Computed values

Ca2Pd5Ga2Al (P4/mbm)
functional: DFT (r2SCAN)
interband ε2 (0.5 eV): 105
interband ε2 (0.75 eV): 61
interband ε2 (1 eV): 39
interband ε2 (1.25 eV): 29
interband ε2 (1.5 eV): 23
interband ε2 (2 eV): 11

InTa2Se4 (indium tantalum selenide) (Imm2)
functional: r2SCAN+rVV10
interband ε2 (3 eV): 11
interband ε2 (5 eV): 11

CaRu4B4 (calcium ruthenium boride) (P4_2/nmc)
functional: DFT (r2SCAN)
interband ε2 (3 eV): 17
interband ε2 (5 eV): 8.7

intermetallic SrCaLa2Ni (P4/mmm)
functional: DFT (r2SCAN)
interband ε2 (3 eV): 8.4
interband ε2 (5 eV): 2.6

Mo2GaC MAX phase (P6_3/mmc)
functional: DFT (r2SCAN)
interband ε2 (3 eV): 20
interband ε2 (5 eV): 8.3

intermetallic BaPd2Zn3 (Cmcm)
functional: DFT (r2SCAN)
interband ε2 (3 eV): 8.2
interband ε2 (5 eV): 4.7

TiNbWZn (P4mm)
functional: DFT (r2SCAN)
interband ε2 (0.5 eV): 58
interband ε2 (0.75 eV): 45
interband ε2 (1 eV): 32
interband ε2 (1.25 eV): 31
interband ε2 (1.5 eV): 33
interband ε2 (2 eV): 25

Sr2Pd4AlGe3 (strontium palladium aluminum germanide) (P-4m2)
functional: DFT (r2SCAN)
interband ε2 (3 eV): 4.5
interband ε2 (5 eV): 5.6

Ca2Ni3GaGe4 (calcium nickel gallium germanide) (P-4m2)
functional: DFT (r2SCAN)
interband ε2 (0.5 eV): 71
interband ε2 (0.75 eV): 34
interband ε2 (1 eV): 29
interband ε2 (1.25 eV): 21
interband ε2 (1.5 eV): 13
interband ε2 (2 eV): 13

intermetallic YSc3Ni4 (R-3m)
functional: DFT (r2SCAN)
interband ε2 (3 eV): 11
interband ε2 (5 eV): 8.9

Sc4Co3Ga (P4/mmm)
functional: DFT (r2SCAN)
interband ε2 (0.5 eV): 40
interband ε2 (0.75 eV): 21
interband ε2 (1 eV): 13
interband ε2 (1.25 eV): 14
interband ε2 (1.5 eV): 13
interband ε2 (2 eV): 13

AlTa4Se8 (aluminum tantalum selenide) (F-43m)
functional: DFT (r2SCAN)
interband ε2 (0.5 eV): 3.3
interband ε2 (0.75 eV): 0.48
interband ε2 (1 eV): 10
interband ε2 (1.25 eV): 3.3
interband ε2 (1.5 eV): 0.73
interband ε2 (2 eV): 7.1

Ce6Mg23Sn (Fm-3m)
functional: DFT (r2SCAN)
interband ε2 (3 eV): 12
interband ε2 (5 eV): 2.9

Y3SbTe2 (P-3m1)
functional: r2SCAN+rVV10
interband ε2 (0.5 eV): 3.3
interband ε2 (0.75 eV): 1.2
interband ε2 (1 eV): 0.89
interband ε2 (1.25 eV): 0.89
interband ε2 (1.5 eV): 1.1
interband ε2 (2 eV): 3.4

TiCrIrAl (F-43m)
functional: DFT (r2SCAN)
interband ε2 (0.5 eV): 30
interband ε2 (0.75 eV): 12
interband ε2 (1 eV): 8.6
interband ε2 (1.25 eV): 9.0
interband ε2 (1.5 eV): 20
interband ε2 (2 eV): 27

Y2ScAl (P4/mmm)
functional: DFT (r2SCAN)
interband ε2 (3 eV): 6.8
interband ε2 (5 eV): 6.5

Ba5AuBi2O (barium gold bismuth oxide) (P4/mmm)
functional: r2SCAN+rVV10
interband ε2 (3 eV): 7.2
interband ε2 (5 eV): 5.6

La2AuZn3Ge4 (lanthanum gold zinc germanide) (P-4m2)
functional: DFT (r2SCAN)
interband ε2 (0.5 eV): 30
interband ε2 (0.75 eV): 34
interband ε2 (1 eV): 33
interband ε2 (1.25 eV): 35
interband ε2 (1.5 eV): 31
interband ε2 (2 eV): 25

La3Pd2Pt2Ge4 (lanthanum palladium platinum germanide) (Immm)
functional: DFT (r2SCAN)
interband ε2 (0.5 eV): 57
interband ε2 (0.75 eV): 39
interband ε2 (1 eV): 28
interband ε2 (1.25 eV): 18
interband ε2 (1.5 eV): 14
interband ε2 (2 eV): 9.5

Mo2N (R-3m)
functional: DFT (r2SCAN)
interband ε2 (0.5 eV): 12
interband ε2 (0.75 eV): 16
interband ε2 (1 eV): 28
interband ε2 (1.25 eV): 34
interband ε2 (1.5 eV): 35
interband ε2 (2 eV): 22

intermetallic Nb5W5Mo2 (C2/m)
functional: DFT (r2SCAN)
interband ε2 (3 eV): 22
interband ε2 (5 eV): 23

intermetallic CaYRh4Sn2 (P-6m2)
functional: DFT (r2SCAN)
interband ε2 (3 eV): 9.7
interband ε2 (5 eV): 7.6

CoB (cobalt monoboride) (Cmcm)
functional: DFT (r2SCAN)
interband ε2 (0.5 eV): 28
interband ε2 (0.75 eV): 24
interband ε2 (1 eV): 20
interband ε2 (1.25 eV): 22
interband ε2 (1.5 eV): 24
interband ε2 (2 eV): 25

intermetallic Ti2Co2Sn (R-3m)
functional: DFT (r2SCAN)
interband ε2 (3 eV): 17
interband ε2 (5 eV): 9.2

intermetallic Mg6Au10Zn (P-31m)
functional: DFT (r2SCAN)
interband ε2 (0.5 eV): 118
interband ε2 (0.75 eV): 91
interband ε2 (1 eV): 54
interband ε2 (1.25 eV): 34
interband ε2 (1.5 eV): 25
interband ε2 (2 eV): 10

Sb3As (R-3m)
functional: r2SCAN+rVV10
interband ε2 (0.5 eV): 182
interband ε2 (0.75 eV): 61
interband ε2 (1 eV): 59
interband ε2 (1.25 eV): 47
interband ε2 (1.5 eV): 23
interband ε2 (2 eV): 8.5

intermetallic SrMgGa3 (I-4m2)
functional: DFT (r2SCAN)
interband ε2 (0.5 eV): 18
interband ε2 (0.75 eV): 21
interband ε2 (1 eV): 24
interband ε2 (1.25 eV): 24
interband ε2 (1.5 eV): 24
interband ε2 (2 eV): 27

O3-sodium titanium disulfide
functional: DFT (r2SCAN)
interband ε2 (3 eV): 3.8
interband ε2 (5 eV): 8.8

Y6C2OSe3 (C2/m)
functional: DFT (r2SCAN)
interband ε2 (3 eV): 3.9
interband ε2 (5 eV): 7.1

intermetallic Zn5In (C2/m)
functional: DFT (r2SCAN)
interband ε2 (0.5 eV): 70
interband ε2 (0.75 eV): 55
interband ε2 (1 eV): 42
interband ε2 (1.25 eV): 39
interband ε2 (1.5 eV): 32
interband ε2 (2 eV): 30

La2ScRh3Ge4 (lanthanum scandium rhodium germanide) (P-4m2)
functional: DFT (r2SCAN)
interband ε2 (0.5 eV): 60
interband ε2 (0.75 eV): 45
interband ε2 (1 eV): 32
interband ε2 (1.25 eV): 18
interband ε2 (1.5 eV): 19
interband ε2 (2 eV): 12

LaCuAl (P-62m)
functional: DFT (r2SCAN)
interband ε2 (0.5 eV): 66
interband ε2 (0.75 eV): 52
interband ε2 (1 eV): 44
interband ε2 (1.25 eV): 37
interband ε2 (1.5 eV): 32
interband ε2 (2 eV): 23